crystal, symmetry, system, theory, remark, result
wurtzite zinc oxide, #186, "N_O–V_Zn, charge +1, spin 1, about C1 symmetry, nucleus: Zn with 3 O at 1.92 to 1.94 Å and 1 N at 2.16 Å, 2.16 Å from the atom with the most spin", PBEsol on HSE06 geometries, the isotropic part lacks core polarization, isotropic part of the zinc-67 hyperfine coupling 22.8 MHz; ⁶⁷Zn anisotropic hyperfine constant b (A∥ = a + 2b) 3.55 MHz
IGZO, #10, "point defect Os_Ga, cation-ordered cell, M = 2 μB at charge +3, M = 1 μB at charge +2", HSE06, -, (+3/+2) thermodynamic transition level above the valence band edge 1.07 eV; (+3/+2) thermodynamic transition level below the conduction band edge 1.95 eV
hexagonal gallium nitride, -, "point defect Sb_Ga, net spin moment: 1 μB for charge +1, 0 μB for charge 0", r2SCAN, -, ΔQ (+1/0) 3.71 amu^½ Å; maximum atomic displacement between charge states +1 and 0 0.64 Å
single gas-phase pair of neutral Cu and In atoms, -, "spin treatment: unrestricted, state: lowest found", scalar-relativistic r2SCAN, -, net number of unpaired electrons at 0.7 Å 2; net number of unpaired electrons at 0.8 Å 2; net number of unpaired electrons at 0.9 Å 2; net number of unpaired electrons at 1 Å 2; net number of unpaired electrons at 1.1 Å 2; net number of unpaired electrons at 1.2 Å 2
gas-phase oxygen transfer Ru(C2H5)Cp(CO) + N2O → RuO(C2H5)Cp(CO) + N2, -, -, PBE0-D3(BJ)//ωB97X-D3(BJ), the same calculation in ωB97M-V missed its lab check on transition metals' reaction enthalpies, reaction enthalpy ΔHr (298 K) -66.3 kJ mol⁻¹
unsupported (110) nanosheet comprising 6 cationic layers of t-Hf0.5Zr0.5O2 (P42/nmc), -, "2 H2O adsorbed on each side of the slab per 26 Å² cell, Hf and Zr on alternating planes, indexed to a 3.6 × 3.6 × 5.2 Å bulk cell", LDA on r2SCAN+rVV10 geometries, not checked against measurements; it may have no barrier to the lower form; sensitive to the arrangement of H; only metastable, magnitude of the vacuum potential step across the slab 0.01 eV
gaseous W(PF3)2⁺, -, "quartet, cation of: bis(trifluorophosphine)tungsten", B2GP-PLYP-D3(BJ)//ωB97X-D3(BJ), "the doublet is spin-contaminated, so the true gap may differ much; a ground state's spin is unsure", E_elec(S = 1/2) − E_elec(S = 3/2) 0.54 eV
gaseous RuCpH⁺, -, "doublet, cation of: (cyclopentadienyl)hydridoruthenium", ωB97X-D3(BJ), -, net Hirshfeld charge on the Ru atom 0.65 e; cyclopentadienyl Hirshfeld charge q(Cp) 0.39 e; Hirshfeld charge of the lone H atom attached to the central Ru atom -0.05 e; unpaired spin population on ruthenium from Hirshfeld analysis 0.82; Hirshfeld spin population of the cyclopentadienyl (Cp) group 0.11; Hirshfeld atomic spin population of the lone hydrogen atom on the central ruthenium 0.07
coincidence interface of B20 CoSi(001) with Ta-terminated WC-type TaN(0001), -, "surface cell ratio 8:21, misorientation 0°, ε1 = -0.5% and ε2 = -1.5% in TaN", RPBE, not checked against measurements; an idealized interface; the interface was relaxed in a higher electronic state; its electronic or magnetic state is unsure, "cleavage energy within the CoSi, with the interfacial CoSi layer remaining attached 2.58 J m-2"
gas-phase reaction PMe2Ph → PMe2 + Ph, -, -, PBE0-D3(BJ), not checked against measurements, ΔH_diss(298 K) of the bond 341.7 kJ mol⁻¹; reaction entropy at 298 K and 1 bar 181 J/(mol K)
gas-phase dissociative electron attachment e⁻ + Si(NHtBu)2 → Si(NHtBu)⁻ + NHtBu, -, -, ωB97M-V//ωB97X-D3(BJ), not checked against measurements; a ground state's spin is unsure, "Eth (thermochemical, 0 K) 4.05 eV"
CaF2-type cobalt disilicide, -, "Al_Co–V_Co, in the lowest-energy configuration along its migration path", r2SCAN, a rival form or path lies close; not checked against measurements, "P_min, lowest principal value of the elastic dipole tensor Pij (P > 0 for expansion) 4.0 eV; P2, elastic dipole tensor eigenvalue with P1 ≤ P2 ≤ P3 (positive for expansion) 8.2 eV; highest principal component of the elastic dipole tensor, P_max (positive for expansion of the host) 8.7 eV"
clean Mo(110) surface, -, "reaction [C6H5N]H* + ZnEt2 → [C6H5N]ZnEt* + C2H6 (ZnEt2 = diethylzinc) at a full inhibitor layer of aniline (bound by aniline → C6H6N* + ½ H2; 2.6 per nm²), A = 1.54 nm², P = 10 Pa", transition-state theory on optB88-vdW//r2SCAN+rVV10, not checked against measurements; its electronic state is in doubt; with estimated vibrations, "base-10 logarithm of the per-site net rate in s⁻¹ at 150 °C, assuming no competing reactions -9.5; base-10 logarithm of the per-site net rate in s⁻¹ at 250 °C, assuming no competing reactions -7.6; base-10 logarithm of the per-site net rate in s⁻¹ at 350 °C, assuming no competing reactions -6.4"
oxygen vacancy in amorphous indium–zinc oxide (In:Zn atomic ratio 2:1), -, S6 (168-atom structural model), HSE06, a learned potential made the glass; not checked against measurements; the RPA puts such levels lower in energy, "thermodynamic (+2/0) level measured downwards from the conduction band minimum, with the site optimized separately for each charge state -0.36 eV"
ethylcyclopentadienyl adsorbates on rhodium (111), -, A = 1.01 nm², r2SCAN+rVV10//rev-vdW-DF2, not checked against measurements; the slab's lower magnetic state isn't used, "adsorbate formation energy averaged over the layer, 1.0 nm⁻², with chemical potentials set by CH4(g) and H2(g) 5.10 eV; adsorbate formation energy averaged over the layer, 2.0 nm⁻², with chemical potentials set by CH4(g) and H2(g) 5.29 eV; adsorbate formation energy averaged over the layer, 3.0 nm⁻², with chemical potentials set by CH4(g) and H2(g) 5.58 eV"
gaseous MnBr(CO)3, -, name: bromotricarbonylmanganese, ωB97M-V//ωB97X-D3(BJ), not checked against measurements; far from the other functionals, ionization energy (adiabatic) 6.75 eV
"methylated amorphous SiO2 (a model of SiOCH), with 2.8 Si-CH3 and 1.4 OH per nm²", -, "(cyclopentadienyl)tris(dimethylamido)hafnium adsorbed, 1.45 nm² cell, gas at 10 Pa", transition-state theory on HSE06-D3(BJ)//r2SCAN+rVV10, not checked against measurements; one patch of a glass that a learned potential made; the slab may have a lower form, "log10(θ) at adsorption-desorption equilibrium for the intact molecule, 250 °C, reactions ignored -5.9"
interstitial F in amorphous Ga-Zn-O with an Ga/Zn atomic ratio of 2/1, -, "fluoride site in the -1 state, F–cation distances 1.91 Å (Ga) and 1.96 Å (Zn), EF at the CB edge, ref. ½F2", HISS, a learned potential made the glass; not checked against measurements; one site in one model, charged-state formation energy (q = -1) -3.69 eV
amorphous In-Ga-Zn oxide (In:Ga:Zn = 1:2:1), -, "Zn atom (bonded to 4 O; 3.69 Å from the defect) at an O vacancy (charge +2; the missing O was bonded to 2 Ga and 1 Zn; nearest metals Zn at 2.2 Å, Ga at 2.3 Å, Ga at 2.3 Å, Ga at 3.0 Å and Ga at 3.2 Å)", LAK on r2SCAN geometries, "such values missed their lab check; a learned potential made the glass; the sign means little, as η is near 1", QCC C_Q for Zn-67 23.5 MHz
amorphous In-Ga-Zn oxide (In:Ga:Zn = 2:3:1), -, "Ga atom (neighbours O at 1.81, 1.86 and 1.88 Å; H at 1.60 Å; nearest metal Zn at 3.06 Å; 1.6 Å from the defect) at an O vacancy holding one H (charge +1; as H on metal; the missing O was bonded to 2 In, 1 Ga and 1 Zn; nearest metals Ga at 1.8 Å, In at 2.1 Å, Zn at 2.5 Å, In at 2.5 Å and In at 3.6 Å)", r2SCAN, such values missed their lab check; a learned potential made the glass, ⁷¹Ga quadrupolar coupling constant C_Q -13.8 MHz; electric field gradient asymmetry parameter 0.87
Si(100) 2×1 with both atoms of every dimer bearing one F, -, "etch step (*Ge)2SiF2 + HF(g) → (*Ge)SiF3 + *GeH (HF breaking the Si-Ge back bond; once the site has reacted with 1 F2; Ge in place of three of the site's Si neighbours), cell area 1.18 nm²", transition-state theory on RPBE//r2SCAN+rVV10, r2SCAN+rVV10 missed its lab check on barriers, "log10(rate/s⁻¹) per free site, from the gas at 1 Torr and 25 °C -18.6; log10(rate/s⁻¹) per free site, from the gas at 1 Torr and 250 °C -9.6; log10(rate/s⁻¹) per free site, from the gas at 1 Torr and 600 °C -4.8"
formation of WO(CH3O)(OH)Cl2 from WO2Cl2 and CH3OH via gas-phase addition, -, -, ωB97M-V//ωB97X-D3(BJ), not checked against measurements, "Δ‡H at 298 K (singlet PES, referenced to separated reactants) 36.3 kJ mol⁻¹"
"amorphous multicomponent oxide with In, Ga and Zn cations in a mole ratio of 5:1:6", -, "In atom (with a share of the trapped electrons; neighbours O at 2.06, 2.13, 2.25 and 2.27 Å; nearest metal Zn at 3.18 Å; 1.96 Å from the defect) at an O vacancy holding one H (charge -1; as H on metal; the missing O was bonded to 1 In, 1 Ga and 1 Zn; nearest metals In at 1.7 Å, In at 2.0 Å, In at 2.3 Å, Zn at 2.3 Å and Zn at 3.7 Å)", HSE06 on r2SCAN geometries, "such values missed their lab check, which had only other elements; a learned potential made the glass; the structure isn't a minimum in HSE06; metals trap two of the electrons, and in HSE06 such forms are almost never as stable as charge +1", ¹¹⁵In NQCC (C_Q) 259 MHz; electric field gradient asymmetry parameter 0.56
the gas-phase dissociative ionization e⁻ + AsH2(SH) → AsH(SH)⁺ + H + 2 e⁻, -, -, CCSD(T)//ωB97X-D3(BJ), not checked against measurements, "Eth (thermochemical, 0 K) 10.90 eV"
Mn_Si substitutional defect at the coincidence-site-lattice interface of Si-terminated CoSi2(111) with β-phase Si3N4(0001), -, "solute on an Si site, 2.3 Å from the interface, 0.49 nm²/solute, 4:1 matched surface cells, rotated 0°, Si3N4 strained by -1.2%/-1.2%", r2SCAN, "not checked against measurements; an idealized interface, with no sites tried inside the Si3N4", E_seg vs. substitutional solute in bulk CoSi2 (E_seg < 0: segregation favored) -0.18 eV
S substituting for Ni at the (110) twin boundary in MnP-type NiSi, -, "substituting on the most compressed Ni site, one solute atom per 0.68 nm²", r2SCAN, not checked against measurements, E_seg vs. substitutional solute in bulk NiSi (E_seg < 0: segregation favored) -0.03 eV
a-SiBCN containing 8 at.% H (Si28B24N54C8H10 cell), -, "reaction B-N + H2 → B-H + H-N of one molecule with one B-N bond, single site picked for low TS energy, d(B–N) = 1.55 Å, attacked B coordination 3 N, leaving N coordination 2 B + 1 Si, angles to the bond at that N = 105°, 118°", transition-state theory on r2SCAN+rVV10, not checked against measurements; the glass is a bond-switching model; this glass's gap and easiest reactions may be those of defects; may be several orders of magnitude too high; no tunnelling or back reaction, "log10 of the first-order rate constant in s⁻¹ at 25 °C for a molecule adjacent to the bond -3.5; decadic logarithm of the rate in s⁻¹, normalised per bond, with the dissolved molecules in equilibrium with 1 bar of gas at 25 °C -5.1"
an O vacancy near the interface of amorphous HfO2 on amorphous InGaZnO4, -, "0.8 Å into the amorphous HfO2 from interface 1, at a site bonded to 1 Ga + 2 Hf + 1 Zn", HSE06, one site in one model; one charge is only metastable; a nearby site is lower; a lower state of another sort isn't counted; includes a wider rearrangement of the stack; not converged with the cell's size; a lower structure may be missing; this method missed its lab check; includes rebonding, "vertical defect level above the valence band edge of amorphous InGaZnO4, charge state +1 to +2 2.41 eV; Franck-Condon shift in the final state of the +1 → +2 charge transition 2.14 eV; ΔQ (+2/+1) 20.1 amu^½ Å"
single gas-phase pair of neutral Be and Zn atoms, -, "ΔE = E_pair − ΣE_atom, lowest electronic state identified", scalar-relativistic MP2, not checked against measurements, E_int at R = 0.1 Å 8512.3 eV; E_int at R = 0.125 Å 5930.1 eV; E_int at R = 0.15 Å 4313.5 eV; E_int at R = 0.2 Å 2460.3 eV; E_int at R = 0.25 Å 1510.1 eV; E_int at R = 0.3 Å 987.7 eV
an isolated pair of neutral Pt and Bi atoms, -, "lowest electronic state found, head-on collision, by centre-of-mass energy", scalar-relativistic CCSD(T), not checked against measurements, distance of closest approach at 300 eV 1.065 Å
polar orthorhombic hafnia, #29, "H_i–O_i, charge 0, spin 1/2, about C1 symmetry, nucleus: O with 2 O at 2.05 to 2.29 Å and 3 Hf at 2.08 to 2.22 Å, part of the defect and with the most spin", r2SCAN on HSE06 geometries, this charge is never the stable one; the electron may be partly the host's own; in a test radical the isotropic part was over 25% off the all-electron value, a_iso(¹⁷O) -82.9 MHz; ¹⁷O anisotropic hfi parameter (A∥ − a)/2 -86.8 MHz
gas-phase dissociation TaCl5(NMe3)⁺ (in loosely held pieces) → TaCl5⁺ + NMe3, -, -, ωB97M-V//ωB97X-D3(BJ), not checked against measurements, 0 K dissociation energy 2.97 eV